Computed values

Formula, Symmetry, Method, net magnetic moment μ [μ_B/atom]
LaS3, #63, rev-vdW-DF2, 0.00